With PBE+D3(BJ), we obtain for ordered InSe0.5S0.5 in P-6m2 (-0.5% axial strain in the [11-20] direction) an elastic strain energy of 0.137 meV/atom and a longitudinal stress in uniaxial tension (+) or compression (−) of -0.297 GPa.
With revTPSS, we obtain for Ta2NbCN2 in Cm a DOS within ~0.4 eV of EF of 0.232 states/eV per atom.
Calculations on PbSi3C2Ge2 in Cmm2 (-2% axial strain in the [001] direction) with SevenNet-l3i5 (machine-learned potential) (remark: doubtful: it relaxed to a cell whose proportions differ from the given one's by over 8%) yield an elastic strain energy of 1.074 meV/atom and a longitudinal stress in uniaxial tension (+) or compression (−) of -0.977 GPa.
Calculations on Ga3AlSb4 in P3m1 with r2SCAN yield an enthalpy of formation of -0.22 eV per atom.
With LDA, we obtain for B4NAsSb2 in R3m an enthalpy of formation of 0.49 eV per atom.
Calculations on AlBN2 in P3m1 ((0001) in-plane biaxial strain of +4.5%) with PBEsol yield a lowest optical phonon frequency at Γ (imaginary shown as negative) of 292.3 cm⁻¹ and an average high-frequency dielectric constant of 5.015.
Calculations on Co2Ni3Si10 in I4/mmm ((001) in-plane biaxial strain of -1.5%) with PBEsol yield a unit-cell parameter a of 3.719 angstrom, a unit cell dimension c of 27.17 angstrom, a mass per unit volume of 5.079 g/cm^3, a mean nearest-neighbour distance of 2.290 angstrom, a shortest Si–neighbor distance in the first coordination shell of 2.279 angstrom and a maximum distance from Si to its first-shell neighbors of 2.757 angstrom.
Calculations on In3Ga2BN6 in P3m1 with HSE06@PBE yield a calculated minimum direct band gap of 1.116 eV.
Calculations on a sheet of Ge2S3Se with r2SCAN yield a mean nearest-neighbour distance of 2.427 angstrom, a distance between the outermost atomic planes of 2.899 angstrom, a unit-cell parameter a of 3.466 angstrom, a b-axis length of 5.993 angstrom and a mean bond length between the Ge site and its 6 nearest neighbours of 2.445 angstrom.
With LDA, we obtain for Ca2MgH4Sb2O10 in P-1 (remark: doubtful: it includes the strain energy of another functional's geometry) an enthalpy of formation of -2.07 eV per atom.
Calculations on Mg3Pb3Zn2S8 in C2/m with LDA yield a hole effective mass (harmonic mean over directions) of 0.359 m0.
Calculations on PdAu4 in C2/m ((010) in-plane biaxial strain of +3%) with PBEsol yield a maximum distance from Pd to its first-shell neighbors of 2.961 angstrom and a relative change in the (010) interplanar spacing of -3.959 %.
Calculations on vacancy-ordered double perovskite cesium hexachlorotitanate (pressure: 4.5 GPa) with PBEsol (remark: doubtful) yield a hole effective mass (harmonic mean over directions) of 1.740 m0.
With PBEsol, we obtain for Na2BiSbO6 in R3 a mass per unit volume of 6.327 g/cm^3, a mean nearest-neighbour distance of 2.059 angstrom, a unit-cell parameter a of 5.595 angstrom, a unit cell dimension c of 13.73 angstrom and a mean bond length between the Sb site and its 6 nearest neighbours of 1.992 angstrom.
Calculations on ordered Hf0.75Ti0.25O2 in P-4m2 with SevenNet-0 (machine-learned potential) yield an enthalpy of formation of -3.36 eV per atom.
With MACE-MPA-0 (machine-learned potential), we obtain for Mo2Ru3 in P-3m1 an enthalpy of formation of 0.15 eV per atom.
Calculations on ordered Hf0.5Zr0.25Ti0.25O2 in Pm with PBEsol yield a unit-cell parameter a of 5.323 angstrom, a b-axis length of 3.393 angstrom, a unit cell dimension c of 7.572 angstrom, a mass per unit volume of 7.829 g/cm^3, a mean nearest-neighbour distance of 2.020 angstrom and a conventional unit cell angle β of 104.5 °.
With PBE0, we obtain for HfGe5N8 in R-3m a calculated energy band gap of 3.22 eV.
With r2SCAN, we obtain for TaMo3N4 in P2/m (+2.25% axial strain in the [001] direction) a maximum distance from Ta to its first-shell neighbors of 2.210 angstrom and an average lateral strain of -0.575 %.
Calculations on beta-tridymite silica in P63/mmc (-2% axial strain in the [1-100] direction) with LDA yield an elastic strain energy of 3.078 meV/atom and a longitudinal stress in uniaxial tension (+) or compression (−) of -2.862 GPa.
Calculations on CaTiO3 in Pm-3m (on the lattice of SrTiO3) with PET-OMat-S+D3(BJ) (machine-learned potential) (remark: without LO-TO splitting) yield a highest Γ-point phonon frequency of 533 cm⁻¹.
Calculations on ordered Ga0.5Al0.5N in P3m1 ((0001) in-plane biaxial strain of +1.6%) with PET-OMat-S (machine-learned potential) yield a cell volume per atom of 11.5 Å^3/atom.
Calculations on NiAs-type molybdenum mononitride in P63/mmc ((0001) in-plane biaxial strain of +4.5%) with SevenNet-0 (machine-learned potential) yield an elastic strain energy of 64.65 meV/atom and a half-trace of the in-plane stress tensor (compression negative) of 19.90 GPa.
With r2SCAN, we obtain for indium nitride (InN) in P63/mmc a Voigt–Reuss–Hill shear modulus of 47.77 GPa, a Young's modulus (Voigt–Reuss–Hill average) of 131.2 GPa, a ΔE relative to the WZ phase of 354.9 meV/atom and a ν_VRH of 0.373.
With optB88-vdW, we obtain for MgY4ScFe2 in R-3m (on the lattice of MgY4ScOs2) a magnetic moment of 0.24 Bohr magnetons per atom.
With PBE+D3(BJ), we obtain for ordered W0.5Mo0.5S2 in P-6m2 a cell volume per atom of 17.3 Å^3/atom.
With PBEsol, we obtain for ordered Sn0.5Ge1.5SiN4 in Pm a conduction-band effective mass of 0.31 m0.
Calculations on SiC11 in P-6m2 with rev-vdW-DF2 yield a unit-cell parameter a of 2.602 angstrom, a unit cell dimension c of 20.45 angstrom, a mass per unit volume of 2.219 g/cm^3 and a mean nearest-neighbour distance of 1.502 angstrom.
Calculations on Mo4Te3S5 in Cm (-1.5% biaxial strain in the (100) plane, other dimensions held) with HSE06@PBE yield a calculated energy band gap of 0.82 eV.
With LDA, we obtain for CdSnBr6 in R3 (remark: doubtful: it includes the strain energy of another functional's geometry) an enthalpy of formation of -1.02 eV per atom.
With PBE, we obtain for ordered PbHf0.5Ti0.5O3 in P4/mmm (pressure: 2 GPa) a cell volume per atom of 13.4 Å^3/atom.
Calculations on YGa3N4 in Pm-3m (lattice fixed to that of YSc3N4) with LDA yield a mean nearest-neighbour distance of 2.271 angstrom and a mean bond length between the Ga site and its 6 nearest neighbours of 2.271 angstrom.